DFT results

Within PET-MAD-S 1.6 (machine-learned potential), substitutional Si on the Ge site in ZrCuGe in I4/mmm (1/10 substitution) is found to have a ΔE_sub of -0.1 eV.

Within HSEsol, a (100) slab of Co₂PtNi₈ in C2/m (18.4 Å thick film) (remark: doubtful: it includes the strain energy of another functional's geometry) is found to have a specific surface energy of 2.3 J/m^2.

A neutral vacant Pt site (site 1 of 7) in Pt₁₁Al₅ in P2/m (32-atom simulation cell) was studied in r²SCAN, where its average outward displacement of the defect's nearest neighbors equals -0.071 angstrom and its largest host-atom relaxation distance equals 0.191 angstrom.

A neutral vacant Ba site in BaMg₂Sb₂ in I4/mmm (45-atom cell, chemical potentials of the pure elements) was studied in r²SCAN (remark: doubtful), where its defect formation enthalpy ΔHf equals 4.0 eV.

PtSnTe in Pca2₁ was studied in r²SCAN, where its unit-cell edge length a equals 6.541 angstrom, its b-axis lattice constant equals 6.569 angstrom, its lattice constant c equals 6.526 angstrom, its ρ equals 10.46 g cm⁻³, its average distance from each atom to its closest neighbor equals 2.696 angstrom and its shortest nearest-neighbor distance equals 2.679 angstrom.

Within PBEsol, Rb₂WClBr₅ in I4mm is found to have a cell volume per atom of 30 Å3/atom.

Within HSE03, the (10-10) surface of ZrPo in P63/mmc (16.3 Å film) is found to have a calculated band-gap energy of 0.0 eV.

Within WC, Pd₂NiF₈ in C2/m (remark: not the ground state; doubtful: it includes the strain energy of another functional's geometry) is found to have a heat of formation of -1.4 eV/atom.

Within HISS, As substituting for S (site 4 of 4) in a sheet of WMo4S4Se6 (25% As) (remark: doubtful: the k-mesh, or the interpolation on it, may be too coarse) is found to have a WF of 6.0 eV.

Substitutional B on the P site in LaCo₂SiP in I4mm (1/5 substitution) was studied in HSE06 (remark: doubtful: it relaxed to a cell whose proportions differ from the given one's by over 8%), where its ΔE_sub equals 2.1 eV.

Substitutional Si on the C site in Nb₂CN in P6̄m2 (1/8 substitution) was studied in HSE06, where its ΔE_sub equals 4.2 eV.

Within LDA, MgBi₂Te₄ in R3̄m (remark: doubtful: it includes the strain energy of another functional's geometry) is found to have a heat of formation of -0.4 eV/atom.

Ir₂MnTe₆ in C2/m was studied in PBEsol (remark: without LO-TO splitting), where its highest Γ-point phonon frequency equals 252 1/cm.

A neutral Se vacancy in NbW3S6Se2 in P-6m2 (36-atom cell) was studied in rVV10, where its D(E) averaged from about 0.4 eV below to about 0.4 eV above EF equals 0.232 states/eV per atom.

WMo3S2Te6 in Pm was studied in HSE06+D3(BJ), where its D(E) averaged from about 0.4 eV below to about 0.4 eV above EF equals 0.210 states/eV per atom.

Within r²SCAN+D3(BJ), a neutral vacant Zn site (site 2 of 7) in Zn₇S₅SeTe in R3m (42-atom cell, chemical potentials of the pure elements) (remark: doubtful: it includes the strain energy of another functional's geometry) is found to have a defect formation enthalpy ΔHf of 3.0 eV.

Substitutional Nb on the Al site in aluminum antimonide (AlSb) (1/16 substitution) was studied in r²SCAN, where its M_tot per cell equals 2 μB and its largest atomic spin magnetic moment equals 1.492 μB.

Within r²SCAN, a neutral vacant Ni site in Fe₂PtNi in I4/mmm (32-atom simulation cell) is found to have an average outward displacement of the defect's nearest neighbors of -0.007 angstrom and a largest host-atom relaxation distance of 0.033 angstrom.

Cs₃Rb₂CuBiSb in R3m was studied in PBEsol, where its compression modulus equals 14 GPa.

The (100) surface of Ba2Ag3Se2S2 in I4/mmm (7.1 Å film) was studied in PBEsol, where its specific surface energy equals 0.5 J/m^2.

Within vdW-DF-cx, substitutional In on the Sn site in LaIrSn in P31m (1/9 substitution) is found to have a D(E) averaged from about 0.4 eV below to about 0.4 eV above EF of 0.610 states/eV per atom.

Within PBEsol, Nb₂Co₃Al in P6₃/mmc is found to have an elastic tensor component C33 of 373.2 GPa, an elastic tensor component C44 of 52.41 GPa, a Poisson's ratio (Voigt–Reuss–Hill average) of 0.323, a polycrystalline longitudinal elastic wave velocity vl of 6.405 km s⁻¹, a S-wave velocity of the polycrystalline material of 3.274 km s⁻¹ and a Debye temperature ΘD from the average sound velocity of 466.3 K.

Within LDA, PtNi₃Ge₄ in Pm (remark: doubtful: it includes the strain energy of another functional's geometry) is found to have a heat of formation of -0.4 eV/atom.

A (101̄0) slab of Ti₃MoAl₂ in P3̄m1 (11.6 Å thick film) was studied in LDA, where its calculated band-gap energy equals 0.0 eV.